Simulation summary

rhombohedral La4Pt3 in R-3c; DFT-r2SCAN; average Bader volume per La atom 23.5 Å3; average Bader volume per Pt atom 33.7 Å3
orthorhombic MgOsO4 in Cmmm; DFT-r2SCAN; average Bader volume per Mg atom 4.7 Å3; average Bader volume per Os atom 10.4 Å3; average Bader volume per O atom 12.5 Å3
orthorhombic Ca3WN4 in Pnma; DFT-r2SCAN; average Bader volume per Ca atom 12.7 Å3; average Bader volume per W atom 12.8 Å3; average Bader volume per N atom 18.3 Å3
trigonal HfTaMn4 in P-3m1; DFT-r2SCAN; average Bader volume per Hf atom 14.9 Å3; average Bader volume per Ta atom 17.4 Å3; average Bader volume per Mn atom 14.4 Å3
La2Ag3AuZn4 in P-4m2; DFT-r2SCAN; average Bader volume per La atom 23.7 Å3; average Bader volume per Ag atom 23.0 Å3; average Bader volume per Au atom 25.4 Å3; average Bader volume per Zn atom 16.8 Å3
BaPtSb in I41md; r2SCAN+rVV10; average Bader volume per Ba atom 26.3 Å3; average Bader volume per Pt atom 30.0 Å3; average Bader volume per Sb atom 29.8 Å3
orthorhombic Ba7Al4Sb9 in Pmmn; r2SCAN+rVV10; average Bader volume per Ba atom 30.3 Å3; average Bader volume per Al atom 10.9 Å3; average Bader volume per Sb atom 50.1 Å3
hexagonal La3MnFeS7 in P63; DFT-r2SCAN; average Bader volume per La atom 20.9 Å3; average Bader volume per Mn atom 10.8 Å3; average Bader volume per Fe atom 11.3 Å3; average Bader volume per S atom 27.1 Å3
triclinic K2AgClF6 in P-1; DFT-r2SCAN; average Bader volume per K atom 20.0 Å3; average Bader volume per Ag atom 14.3 Å3; average Bader volume per Cl atom 29.5 Å3; average Bader volume per F atom 16.5 Å3
monoclinic Pd3Ag8 in C2/m; DFT-r2SCAN; average Bader volume per Pd atom 17.2 Å3; average Bader volume per Ag atom 16.3 Å3
tetragonal ZrTiAl2 in P4/mmm; DFT-r2SCAN; average Bader volume per Zr atom 17.3 Å3; average Bader volume per Ti atom 13.4 Å3; average Bader volume per Al atom 20.2 Å3
VCu3Au4 in Pmma; DFT-r2SCAN; average Bader volume per V atom 10.3 Å3; average Bader volume per Cu atom 11.4 Å3; average Bader volume per Au atom 18.9 Å3
Ba8BiSb3I4 in R-3m; r2SCAN+rVV10; average Bader volume per Ba atom 31.6 Å3; average Bader volume per Bi atom 61.8 Å3; average Bader volume per Sb atom 60.1 Å3; average Bader volume per I atom 58.0 Å3
tetragonal Y4Ru3Ag in P4/mmm; DFT-r2SCAN; average Bader volume per Y atom 14.9 Å3; average Bader volume per Ru atom 26.5 Å3; average Bader volume per Ag atom 24.3 Å3
orthorhombic Ti3Ta2B6 in Cmmm; DFT-r2SCAN; average Bader volume per Ti atom 8.9 Å3; average Bader volume per Ta atom 13.9 Å3; average Bader volume per B atom 9.7 Å3
cubic TiRhPdCu in F-43m; DFT-r2SCAN; average Bader volume per Ti atom 9.1 Å3; average Bader volume per Rh atom 17.6 Å3; average Bader volume per Pd atom 17.0 Å3; average Bader volume per Cu atom 11.5 Å3
tetragonal LaRuAsF in P4/nmm; DFT-r2SCAN; average Bader volume per La atom 20.1 Å3; average Bader volume per Ru atom 17.4 Å3; average Bader volume per As atom 21.1 Å3; average Bader volume per F atom 13.2 Å3
TaV2N in C2/m; DFT-r2SCAN; average Bader volume per Ta atom 16.6 Å3; average Bader volume per V atom 11.5 Å3; average Bader volume per N atom 9.7 Å3
monoclinic Ca3Zr2TaN6 in C2/m; DFT-r2SCAN; average Bader volume per Ca atom 11.5 Å3; average Bader volume per Zr atom 11.0 Å3; average Bader volume per Ta atom 10.5 Å3; average Bader volume per N atom 14.4 Å3
monoclinic Rb3AuTe in P21/m; r2SCAN+rVV10; average Bader volume per Rb atom 32.1 Å3; average Bader volume per Au atom 40.8 Å3; average Bader volume per Te atom 66.2 Å3
trigonal Zr2CuZn6 in P-3m1; DFT-r2SCAN; average Bader volume per Zr atom 16.0 Å3; average Bader volume per Cu atom 14.5 Å3; average Bader volume per Zn atom 15.7 Å3
tetragonal HfTiFeRu in P4mm; DFT-r2SCAN; average Bader volume per Hf atom 13.2 Å3; average Bader volume per Ti atom 9.8 Å3; average Bader volume per Fe atom 16.7 Å3; average Bader volume per Ru atom 20.3 Å3
monoclinic Rb2KTl3Cl6 in C2/m; r2SCAN+rVV10; average Bader volume per Rb atom 28.0 Å3; average Bader volume per K atom 21.6 Å3; average Bader volume per Tl atom 33.0 Å3; average Bader volume per Cl atom 36.1 Å3
cubic Ca3Pt4Ga4 in I-43m; DFT-r2SCAN; average Bader volume per Ca atom 15.1 Å3; average Bader volume per Pt atom 27.6 Å3; average Bader volume per Ga atom 18.2 Å3